{"formula": "clean Cu(111)", "case": "surface Cu atom (bonded to 9 Cu, and to Ge of the adsorbate; level with the adsorbate-free surface's top heavy atom) beside reacted GeF4 (split into F3Ge (on Cu) and F (on Cu)), at a coverage of 1.14/nm²", "xc": "r2SCAN ΔSCF on r2SCAN+rVV10 geometries", "remark": "its lab check passed, but had no case like this; other products may be lower", "Cu 2p3/2 XPS peak position on a Fermi-referenced binding-energy scale calibrated with one measured line [eV]": 933.09, "XPS chemical shift of Cu 2p3/2 from the substrate component [eV]": 0.29, "initial-state term of ΔE_B(Cu 2p3/2) relative to the substrate line [eV]": 0.33, "ΔBE_final(Cu 2p3/2) vs. substrate peak [eV]": -0.04}